| Crystal | Functional | Remark | Result |
|---|---|---|---|
| the reaction CH2C* → CHC* + H* on Mo(110) | harmonic transition-state theory on rev-vdW-DF2 | this method missed its lab check on barriers; the saddle is mainly another motion than the bond's breaking | base-10 logarithm of the forward reaction rate constant in s⁻¹ at 200 °C 11.7; base-10 logarithm of the forward reaction rate constant in s⁻¹ at 300 °C 11.8; base-10 logarithm of the forward reaction rate constant in s⁻¹ at 400 °C 11.9; log10 of the backward rate constant in site⁻¹ s⁻¹ at 300 °C and unit coverages 3.2 |
| C2H5* + O* → C2H4* + OH* step on the (10-15) surface of Ru | harmonic transition-state theory on r²SCAN+rVV10//rev-vdW-DF2 | the same calculation in rev-vdW-DF2 missed its lab check on barriers | log10 of the forward rate constant in s⁻¹ at 200 °C, per site at unit coverages -1.5; log10 of the forward rate constant in s⁻¹ at 300 °C, per site at unit coverages 1.0; log10 of the forward rate constant in s⁻¹ at 400 °C, per site at unit coverages 2.9; log10 of the backward rate constant in site⁻¹ s⁻¹ at 300 °C and unit coverages -0.3 |